With SCAN+rVV10, we obtain for CuCoSi in P$\bar{6}$2m, No. 189 a near-Fermi-level density of states (DOS, window half-width ≈ 0.4 eV) of 0.362 states/eV per atom. Calculations on the neutral point defect V$_{\mathrm{Si}}$ in MgMnSi in P4/nmm, No. 129 (24-atom cell) with r2SCAN yield a near-Fermi-level density of states (DOS, window half-width ≈ 0.4 eV) of 0.525 states/eV per atom, a spin polarisation in the vicinity of the Fermi level of -12.31 %, a total spin moment m$_{s}$ of the cell of 23.17 μB and a largest local magnetic moment (spin contribution) of 3.188 μB. With HSE06, we obtain for the point defect Al$_{\mathrm{Ga}}$ in AgZnGa in P3m1, No. 156 (1 in 9) (remark: doubtful) a near-Fermi-level density of states (DOS, window half-width ≈ 0.4 eV) of 0.311 states/eV per atom. Calculations on the neutral point defect P$_{\mathrm{i}}$ in CrPO$_{4}$F in C2/c, No. 15 (28-atom cell) with PBEsol yield a near-Fermi-level density of states (DOS, window half-width ≈ 0.4 eV) of 0.068 states/eV per atom, a spin polarisation in the vicinity of the Fermi level of 99.97 %, a total spin moment m$_{s}$ of the cell of 13 μB and a largest local magnetic moment (spin contribution) of 3.180 μB. With r2SCAN+rVV10, we obtain for the neutral point defect V$_{\mathrm{Al}}$ (site 2 of 5) in Mo$_{2}$CoAl$_{9}$ in P1, No. 1 (36-atom cell) a near-Fermi-level density of states (DOS, window half-width ≈ 0.4 eV) of 0.480 states/eV per atom. With optB86b-vdW, we obtain for the point defect Y$_{\mathrm{Nb}}$ (site 3 of 3) in Nb$_{5}$Si$_{3}$ in Fmmm, No. 69 (1 in 20) a near-Fermi-level density of states (DOS, window half-width ≈ 0.4 eV) of 0.410 states/eV per atom. Calculations on In substituting for Rh in VRh in P4/mmm (1 in 16) with HSE06 yield a near-Fermi-level density of states (DOS, window half-width ≈ 0.4 eV) of 0.616 states/eV per atom. With HSE06, we obtain for the point defect Ta$_{\mathrm{Ti}}$ in Ti$_{2}$Co$_{3}$Ni in R$\bar{3}$m, No. 166 (1 in 8) (remark: doubtful: the cells may be in different spin or electronic states, so their differences needn't come from the stated change) a near-Fermi-level density of states (DOS, window half-width ≈ 0.4 eV) of 0.498 states/eV per atom. Calculations on WAs2 in C2/m with r2SCAN+D3(BJ)-ATM yield a near-Fermi-level density of states (DOS, window half-width ≈ 0.4 eV) of 0.368 states/eV per atom. Calculations on the neutral point defect Y$_{\mathrm{Pt}}$ (next to 3 Ga, 1 Pd, 3 Pt and 4 Y) in Y$_{2}$Pt$_{3}$PdGa$_{2}$ in P3m1, No. 156 (32-atom cell) with r2SCAN yield a near-Fermi-level density of states (DOS, window half-width ≈ 0.4 eV) of 0.465 states/eV per atom. With LDA, we obtain for the neutral point defect V$_{\mathrm{In}}$ (site 1 of 3) in Au$_{4}$In$_{5}$Sn$_{3}$ in Fmm2, No. 42 (24-atom cell) a near-Fermi-level density of states (DOS, window half-width ≈ 0.4 eV) of 0.371 states/eV per atom. With PBEsol, we obtain for WCo2 in Fd-3m a near-Fermi-level density of states (DOS, window half-width ≈ 0.4 eV) of 1.545 states/eV per atom, a spin polarisation in the vicinity of the Fermi level of -6.82 % and a largest local magnetic moment (spin contribution) of 0.205 μB. With r2SCAN+rVV10, we obtain for SrScSb in P4/nmm, No. 129 a near-Fermi-level density of states (DOS, window half-width ≈ 0.4 eV) of 0.956 states/eV per atom. Calculations on SrRuSi$_{3}$ in I4mm, No. 107 with r2SCAN yield a near-Fermi-level density of states (DOS, window half-width ≈ 0.4 eV) of 0.479 states/eV per atom. Calculations on LiSr$_{4}$Fe$_{3}$O$_{12}$ in Im$\bar{3}$m, No. 229 with AM05 yield a near-Fermi-level density of states (DOS, window half-width ≈ 0.4 eV) of 0.410 states/eV per atom and a largest local magnetic moment (spin contribution) of 2.377 μB. With TM, we obtain for Ru substituting for Ir in Sc2Ir in Fd-3m (1 in 8) a near-Fermi-level density of states (DOS, window half-width ≈ 0.4 eV) of 0.815 states/eV per atom. With r2SCAN, we obtain for the point defect Li$_{\mathrm{Ni}}$ in HfNi$_{4}$Au in F$\bar{4}$3m, No. 216 (1 in 16) a near-Fermi-level density of states (DOS, window half-width ≈ 0.4 eV) of 0.676 states/eV per atom. Calculations on K substituting for Sr in SrZn5 in P6/mmm (1 in 6) with PBEsol yield a near-Fermi-level density of states (DOS, window half-width ≈ 0.4 eV) of 0.383 states/eV per atom. With rMS-RPBEl, we obtain for Lu substituting for Cd in CdO in Fm-3m (12.5% Lu) a near-Fermi-level density of states (DOS, window half-width ≈ 0.4 eV) of 0.076 states/eV per atom. With r2SCAN, we obtain for a neutral Ni vacancy in MnNi2Zn in Fm-3m (32-atom cell) a near-Fermi-level density of states (DOS, window half-width ≈ 0.4 eV) of 0.366 states/eV per atom, a spin polarisation in the vicinity of the Fermi level of -6.31 %, a total spin moment m$_{s}$ of the cell of 38.14 μB and a largest local magnetic moment (spin contribution) of 3.817 μB. Calculations on Co$_{4}$Ga$_{3}$Ge in R3, No. 146 with PBEsol yield a near-Fermi-level density of states (DOS, window half-width ≈ 0.4 eV) of 0.887 states/eV per atom, a spin polarisation in the vicinity of the Fermi level of -23.83 % and a largest local magnetic moment (spin contribution) of 0.549 μB. Calculations on Hf8FeCoZn2 in I4/mmm with r2SCAN+rVV10 yield a near-Fermi-level density of states (DOS, window half-width ≈ 0.4 eV) of 0.668 states/eV per atom, a spin polarisation in the vicinity of the Fermi level of -11.50 % and a largest local magnetic moment (spin contribution) of 1.298 μB. With r2SCAN, we obtain for the point defect Na$_{\mathrm{Ca}}$ in Ca$_{3}$AlO in Pm$\bar{3}$m, No. 221 (1 in 24) a near-Fermi-level density of states (DOS, window half-width ≈ 0.4 eV) of 0.518 states/eV per atom. Calculations on CuAl$_{7}$ in Cm, No. 8 with r2SCAN+SOC yield a near-Fermi-level density of states (DOS, window half-width ≈ 0.4 eV) of 0.333 states/eV per atom. With SCAN+rVV10, we obtain for the neutral point defect V$_{\mathrm{Ru}}$ (next to 2 Ir and 10 Ru) in Ru$_{5}$Ir in P$\bar{6}$2m, No. 189 (36-atom cell) a near-Fermi-level density of states (DOS, window half-width ≈ 0.4 eV) of 0.816 states/eV per atom. Calculations on the point defect Ge$_{\mathrm{Ga}}$ in Ag$_{6}$ZnGa in P4/mmm, No. 123 (1 in 4) with HSE06 yield a near-Fermi-level density of states (DOS, window half-width ≈ 0.4 eV) of 0.263 states/eV per atom. Calculations on the point defect La$_{\mathrm{Ca}}$ in Ba$_{2}$CaMg$_{3}$ in P4/mmm, No. 123 (1 in 4) with HSE06 yield a near-Fermi-level density of states (DOS, window half-width ≈ 0.4 eV) of 0.788 states/eV per atom. Calculations on the point defect Br$_{\mathrm{Se}}$ (site 4 of 4) in Pt$_{5}$SSe$_{4}$Te$_{5}$ in P3m1, No. 156 (1 in 12) with r2SCAN yield a near-Fermi-level density of states (DOS, window half-width ≈ 0.4 eV) of 0.372 states/eV per atom. Calculations on ordered Ba$_{0.5}$Sr$_{0.25}$Ca$_{0.25}$ in F$\bar{4}$3m, No. 216 with HSE06 yield a near-Fermi-level density of states (DOS, window half-width ≈ 0.4 eV) of 1.213 states/eV per atom. With r2SCAN, we obtain for the point defect Mn$_{\mathrm{Hf}}$ in ordered Hf$_{0.5}$Zr$_{0.5}$V$_{2}$ in F$\bar{4}$3m, No. 216 (1 in 4) a near-Fermi-level density of states (DOS, window half-width ≈ 0.4 eV) of 1.569 states/eV per atom, a spin polarisation in the vicinity of the Fermi level of -18.24 % and a largest local magnetic moment (spin contribution) of 3.477 μB. Calculations on Nb$_{5}$Ni$_{4}$P$_{4}$ in P$\bar{1}$, No. 2 with r2SCAN+rVV10 yield a near-Fermi-level density of states (DOS, window half-width ≈ 0.4 eV) of 0.456 states/eV per atom. Calculations on the point defect S$_{\mathrm{Se}}$ in Cu$_{2}$PSe$_{4}$ in I$\bar{4}$2m, No. 121 (1 in 20) with HSE06 yield a near-Fermi-level density of states (DOS, window half-width ≈ 0.4 eV) of 0.565 states/eV per atom.